{"formula": "tetragonal Ag2ZnSiTe4", "sg": "No. 121", "case": "neutral zinc-on-silicon antisite defect, 32-atom cell, from the pure elements", "xc": "DFT (LDA)", "remark": "doubtful: it includes the strain energy of another functional's geometry", "defect formation energy [eV]": -0.52}
{"formula": "monoclinic Ca-Mg-Ag compound Ca3Mg7Ag4", "sg": "No. 12", "case": "neutral magnesium self-interstitial, 42-atom cell, from the pure elements", "xc": "MACE-MPA-0 (machine-learned potential)", "defect formation energy [eV]": 0.67}
{"formula": "rhombohedral niobium nickel silicide (Nb2Ni3Si)", "sg": "No. 166", "case": "neutral silicon-on-nickel antisite defect, 24-atom cell, from the pure elements", "xc": "DFT-PBEsol", "defect formation energy [eV]": -1.34}
{"formula": "tetragonal titanium gallium nitride (Ti6Ga2N)", "sg": "No. 123", "case": "neutral gallium-site vacancy, 36-atom cell, from the pure elements", "xc": "DFT-r2SCAN", "defect formation energy [eV]": 3.52}
{"formula": "rhombohedral Sc8CS4", "sg": "No. 166", "case": "neutral interstitial argon atom, 26-atom cell, from the pure elements", "xc": "MACE-MPA-0 (machine-learned potential)", "defect formation energy [eV]": -0.85}
{"formula": "tetragonal Hf-Pt-Ag compound HfPt6Ag", "sg": "No. 123", "case": "neutral hafnium-site vacancy, 32-atom cell, from the pure elements", "xc": "DFT-r2SCAN", "defect formation energy [eV]": 5.78}
{"formula": "Sc2Pt3CuSi4", "sg": "P-4m2", "case": "neutral Si-on-Pt antisite (5-fold site), 40-atom cell, from the pure elements", "xc": "DFT-HSE06", "remark": "doubtful: it includes the strain energy of another functional's geometry", "defect formation energy [eV]": 2.43}
{"formula": "rhombohedral Pb2AsI", "sg": "No. 160", "case": "neutral lead-site vacancy (6-fold site), 28-atom cell, from the pure elements", "xc": "DFT-r2SCAN", "defect formation energy [eV]": 1.43}
{"formula": "Cd2Zn4S5Se", "sg": "Cm", "case": "neutral Se-on-S antisite (site 4 of 5), 36-atom cell, from the pure elements", "xc": "DFT-r2SCAN", "defect formation energy [eV]": 0.21}
{"formula": "rhombohedral Pb7Se6Te", "sg": "No. 166", "case": "neutral lead-site vacancy (site 1 of 4), 42-atom cell, from the pure elements", "xc": "r²SCAN+rVV10", "defect formation energy [eV]": 2.37}
{"formula": "trigonal Ag-Zn-In compound AgZnIn", "sg": "No. 156", "case": "neutral indium-site vacancy, 27-atom cell, from the pure elements", "xc": "SevenNet-l3i5 (machine-learned potential)", "defect formation energy [eV]": 0.25}
{"formula": "orthorhombic lanthanum iron copper silicide (La3Fe2Cu2Si4)", "sg": "No. 71", "case": "neutral interstitial boron atom, 33-atom cell, from the pure elements", "xc": "DFT-HSE06", "remark": "doubtful: it includes the strain energy of another functional's geometry", "defect formation energy [eV]": 1.60}
{"formula": "rhombohedral Zr4P3S", "sg": "No. 166", "case": "neutral phosphorus-on-sulfur antisite defect, 32-atom cell, from the pure elements", "xc": "DFT-r2SCAN", "defect formation energy [eV]": 0.25}
{"formula": "orthorhombic Zr-Co-Ga compound ZrCoGa2", "sg": "No. 63", "case": "neutral gallium-on-cobalt antisite defect, 32-atom cell, from the pure elements", "xc": "DFT-HSE06", "remark": "doubtful: it includes the strain energy of another functional's geometry", "defect formation energy [eV]": -0.42}
{"formula": "tetragonal cesium rubidium telluride (Cs3RbTe2)", "sg": "No. 115", "case": "neutral cesium-site vacancy (site 2 of 3), 24-atom cell, from the pure elements", "xc": "vdW-DF-C09", "remark": "doubtful: it includes the strain energy of another functional's geometry", "defect formation energy [eV]": 3.06}
{"formula": "trigonal Cd8S3Se5", "sg": "No. 156", "case": "neutral cadmium-site vacancy (site 5 of 8), 48-atom cell, from the pure elements", "xc": "DFT-HSE06", "remark": "doubtful: it includes the strain energy of another functional's geometry", "defect formation energy [eV]": 4.51}